| Compound | Space group | Method | Remark | Mean electron mass [electron masses] |
|---|---|---|---|---|
| ordered Mg0.5Cd0.5GeO3 | R3 | GGA-PBE | - | 0.25 |
| SnSiGe2O8 | C2 | GGA-PBEsol | - | 0.53 |
| Li4RbCsI6 | C2/m | GGA-PBE | - | 0.32 |
| MgCdZnO3 | P21/m | GGA-PBEsol | - | 0.20 |
| Sr2Cs5Sb3 | I4/mmm | GGA-PBE | doubtful: the gap is so narrow that the bands may be inverted | 0.19 |
| GaNaSiGeO6 | C2 | GGA-PBEsol | - | 0.38 |
| yttrium tantalate | P21 | GGA-PBE | - | 1.59 |
| ordered AlAs0.25Sb0.75 | R3m | r²SCAN | - | 0.14 |